When ScPtGa₅ in #123 is calculated with DFT (r2SCAN), the partial DOS of Sc 3d states at EF per eV and Sc atom is 0.54, the partial DOS of Pt 5d states at EF per eV and Pt atom is 0.18, the partial DOS of Ga 4s states at EF per eV and Ga atom is 0.085 and the partial DOS of Ga 4p states at EF per eV and Ga atom is 0.20.
When La6PdSe5 in C2/m is calculated with r2SCAN+rVV10, the enthalpy of formation is -2.0 eV/atom.
When La₃RhIrPdSn₃ in #174 is calculated with DFT (r2SCAN), the real relative permittivity (n² − k²) at 633 nm is 7.7 and the imaginary relative permittivity (2nk) at 633 nm is 23.
When LaCeO₂Cl₂ in #99 is calculated with r2SCAN+U, the number of electrons in occupied 5d states per La atom is 1.2, the occupied La 5d band center relative to the valence band maximum is -4.57 eV, the number of electrons in occupied 4f states per La atom is 0.2, the occupied La 4f band center relative to the valence band maximum is -3.64 eV, the number of electrons in occupied 5d states per Ce atom is 1.2 and the occupied Ce 5d band center relative to the valence band maximum is -4.54 eV.